Simulation summary

[GGA-PBEsol] orthorhombic Ni3Ta, -0.5% biaxial strain in the (001) plane: electronic density of states near the Fermi level (within about 0.2 eV) = 0.608 states/eV per atom, strain energy per atom = 0.788 meV/atom, mean in-plane normal stress in the tension-positive convention = -2.030 GPa
[HSE] tetragonal O5Sc2Sr2 (P4/mmm): E_form = -3.28 eV/atom
[r²SCAN] tetragonal CoFePd6 (P4/mmm), -0.75% biaxial strain in the (001) plane: magnetization M = 0.96 μB per atom
[r²SCAN] tetragonal InLaO4Sr (I4mm): theoretical band gap = 3.23 eV